First-principles data

SevenNet-0 (machine-learned potential) predicts that ordered AlSb0.75P0.25 (space group Imma) has an E_mix (ref. AlP and AlSb, both P42/mnm) of 49.02 meV atom⁻¹.